Simulation summary

Formula  Symmetry  Case  Functional  Result
TiSi  Cmmm  (010) surface, slab thickness = 12.3 Å  r²SCAN  mean nearest-neighbour distance 2.639 Å; geometric slab thickness excluding atomic radii 10.53 Å; minimum interatomic distance 2.638 Å
Pd$_2$GeSi  Pmc2$_1$  (010) surface, slab thickness = 6.3 Å  GGA-PBE  mean nearest-neighbour distance 2.439 Å; geometric slab thickness excluding atomic radii 5.108 Å; minimum interatomic distance 2.360 Å
Hf$_2$Ti$_2$CN  Cmmm  (010) surface, slab thickness = 7.6 Å  GGA-PBE  mean nearest-neighbour distance 2.154 Å; geometric slab thickness excluding atomic radii 6.754 Å; minimum interatomic distance 2.111 Å
Ru$_2$PAs  Pmc2$_1$  (010) surface, slab thickness = 13.0 Å  GGA-PBE  mean nearest-neighbour distance 2.293 Å; geometric slab thickness excluding atomic radii 11.68 Å; minimum interatomic distance 2.193 Å
K$_2$Au$_2$GeSe$_4$  -  thin film exposing the (010) face, film thickness ~10 Å, plane indexed on the ordered lattice, S replacing the outermost Se atoms  GGA-PBE  mean nearest-neighbour distance 2.568 Å; thickness excluding van der Waals radii 9.445 Å; nearest-neighbor distance between a substituted site and the rest of the film 2.258 Å
Ge2SiN4  P21/m  (010) surface, 6.1 Å film  GGA-PBE  mean nearest-neighbour distance 1.735 Å; geometric slab thickness excluding atomic radii 5.111 Å; minimum interatomic distance 1.632 Å
Cr  Im-3m  (111) surface, 6.5 Å film  r²SCAN  mean nearest-neighbour distance 2.297 Å; geometric slab thickness excluding atomic radii 5.255 Å; minimum interatomic distance 2.212 Å
scheelite-type CaZnF$_4$  -  (001) surface, slab thickness = 11.2 Å  GGA-PBE  mean nearest-neighbour distance 2.009 Å; geometric slab thickness excluding atomic radii 10.34 Å; minimum interatomic distance 1.923 Å
W$_5$Mo  Cmmm  (010) surface, slab thickness = 6.8 Å  GGA-PBE  mean nearest-neighbour distance 2.698 Å; geometric slab thickness excluding atomic radii 4.373 Å; minimum interatomic distance 2.689 Å
TiTaRu$_2$  Pmma  (100) surface, slab thickness = 8.9 Å  GGA-PBE  mean nearest-neighbour distance 2.620 Å; geometric slab thickness excluding atomic radii 6.751 Å; minimum interatomic distance 2.537 Å
CoNiSi$_4$  R-3m  (11-20) surface, slab thickness = 5.6 Å  DFT-LDA  mean nearest-neighbour distance 2.276 Å; geometric slab thickness excluding atomic radii 3.809 Å; minimum interatomic distance 2.257 Å
HfPtGe$_2$  Pmn2$_1$  (010) surface, slab thickness = 11.7 Å  GGA-PBE  mean nearest-neighbour distance 2.631 Å; geometric slab thickness excluding atomic radii 10.17 Å; minimum interatomic distance 2.559 Å
CaBi$_2$  Cmcm  (001) surface, slab thickness = 9.1 Å  GGA-PBEsol  mean nearest-neighbour distance 3.114 Å; geometric slab thickness excluding atomic radii 6.871 Å; minimum interatomic distance 3.013 Å
CoPtGe$_2$  Pmn2$_1$  (100) surface, slab thickness = 3.6 Å  GGA-PBE  mean nearest-neighbour distance 2.431 Å; geometric slab thickness excluding atomic radii 2.604 Å; minimum interatomic distance 2.431 Å
TiWN  P3m1  (11-20) surface, slab thickness = 7.5 Å  GGA-PBE  mean nearest-neighbour distance 2.039 Å; geometric slab thickness excluding atomic radii 6.035 Å; minimum interatomic distance 1.973 Å
Ru$_2$GeSi  P2$_1$  (100) surface, slab thickness = 9.5 Å  GGA-PBEsol  mean nearest-neighbour distance 2.435 Å; geometric slab thickness excluding atomic radii 8.046 Å; minimum interatomic distance 2.382 Å